{"compound": "NiCl2", "system": "free-standing 2D crystal, +2.4% biaxial strain in its plane", "method": "DFT (PBEsol)", "largest local magnetic moment (spin contribution) [μ_B]": 1.455, "strain energy Es [meV per atom]": 7.369, "average in-plane stress (tensile positive) [N/m]": 1.607}
{"compound": "orthorhombic TiPd martensite", "system": "+3% uniaxial strain along [010]", "method": "DFT (r2SCAN)", "remark": "without LO-TO splitting", "ω_max(Γ) [cm^-1]": 235}
{"compound": "In4N2PSb", "space_group": "#8", "system": "+2% biaxial strain in the (001) plane", "method": "PET-OMat-S (machine-learned potential)", "volume per atom [Å^3/atom]": 23.2}
{"compound": "Ti2TaCo3", "space_group": "#8", "method": "DFT (PBEsol)", "ΔHf [eV/atom]": -0.19}